Computed values

## As substituting for Si at the coincidence interface of Pnma NiSi(010) with two sheets of graphene, substituting on the most compressed Si site, one solute atom per 1.13 nm², matched at 4:21 surface cells, rotated by 12.6°, graphene strained by 2.4% and 1%
r2SCAN+rVV10 results
remark: not checked against measurements; an idealized interface, with no sites tried inside the graphene
segregation energy relative to a substitutional site in bulk NiSi (negative = favorable segregation): 0.10 eV